- lead silver tin sulfide PbAg₂SnS₄ (I222, No. 23): HSE06 formation enthalpy -0.3 eV per atom
- ReNi7 (P-6m2): LDA formation enthalpy 0.0 eV per atom
- silver nickel aluminum telluride AgNi₂AlTe₄ (I4̄2m, No. 121): vdW-DF-cx (remark: doubtful: it includes the strain energy of another functional's geometry) formation enthalpy -0.1 eV per atom
- copper bismuth scandium selenide Cu₂BiScSe₄ (I4̄2m, No. 121): MACE-MPA-0 (machine-learned potential) formation enthalpy -0.6 eV per atom
- KScTe2 (P63/mmc): HSE06 formation enthalpy -1.5 eV per atom
- CaSnS2 (P4/nmm), started as Pmn21: rMS-RPBEl formation enthalpy -1.2 eV per atom
- V₂Ta₃CN₄ (P3m1, No. 156): RPA@r2SCAN formation enthalpy -1.0 eV per atom
- lithium lead niobium oxide Li₂PbNb₂O₇ (I4/mmm, No. 139): LDA (remark: doubtful: it includes the strain energy of another functional's geometry) formation enthalpy -2.6 eV per atom
- Al₅InNAs₅ (Pmm2, No. 25): HSE06 formation enthalpy -0.5 eV per atom
- ScGa3Al2N6 (C222): PET-OMAD-S (machine-learned potential) formation enthalpy -1.0 eV per atom
- AlGa₃PSb₃ (R3m, No. 160): r2SCAN+D4 (remark: doubtful: it includes the strain energy of another functional's geometry) formation enthalpy -0.2 eV per atom
- PbCd2SnS4 (Pmmm): PBEsol formation enthalpy -0.5 eV per atom
- BaZnPbGa2 (Imm2): PBEsol formation enthalpy -0.4 eV per atom
- intermetallic Pt₃Zn₄ (R3̄m, No. 166): r2SCAN formation enthalpy -0.5 eV per atom
- Hg3S2Te (Cc), P1 order: AM05 (remark: doubtful: it includes the strain energy of another functional's geometry) formation enthalpy -0.3 eV per atom
- titanium molybdenum carbide Ti₂Mo₂C₃ (R3m, No. 160): RPA@r2SCAN (remark: doubtful: it includes the strain energy of another functional's geometry) formation enthalpy -0.4 eV per atom
- zinc tin oxide ZnSnO₃ (R3̄c, No. 167): PBEsol formation enthalpy -1.6 eV per atom
- PtTaS₂Se₂ (Pm, No. 6): HSE06+D3(BJ) (remark: doubtful: it includes the strain energy of another functional's geometry) formation enthalpy -0.6 eV per atom
- Na2SrSiSe4 (I-42m): PET-OMat-S (machine-learned potential) formation enthalpy -1.1 eV per atom
- Ca2LaYAl4Si4 (C2/m): r2SCAN+SOC (remark: doubtful: it includes the strain energy of another functional's geometry) formation enthalpy -0.5 eV per atom
- copper indium tin oxide CuInSn₂O₆ (R3, No. 146): TM (remark: doubtful: it includes the strain energy of another functional's geometry) formation enthalpy -1.5 eV per atom
- intermetallic La₃FeIn (Pm3̄m, No. 221): r2SCAN formation enthalpy -0.2 eV per atom
- SrNiPdGeSi (Pma2): r2SCAN formation enthalpy -0.6 eV per atom
- V₂HfSSe₅ (P3m1, No. 156): r2SCAN+D3(BJ) formation enthalpy -1.1 eV per atom
- Cs6GaBAs4 (C2): PBEsol formation enthalpy -0.4 eV per atom
- intermetallic MoCo₅ (Cmmm, No. 65): PBEsol formation enthalpy 0.0 eV per atom
- CdGeZn₂O₄ (P2/m, No. 10): PBEsol formation enthalpy -1.1 eV per atom
- GaSiGe₂C₃N (Pm, No. 6): HSE06 formation enthalpy 0.0 eV per atom
- intermetallic MnFe₅PtNi (Amm2, No. 38): GAM formation enthalpy -0.1 eV per atom
- C₁₂H₁₀Cl₂ZnN₂O₄ (P1̄, No. 2): LDA (remark: doubtful: it includes the strain energy of another functional's geometry) formation enthalpy -0.5 eV per atom
- GaIn₇P₅As₃ (P3m1, No. 156): r2SCAN formation enthalpy -0.4 eV per atom
- Co3Ni2 (P-3m1): LDA (remark: doubtful: it includes the strain energy of another functional's geometry) formation enthalpy 0.1 eV per atom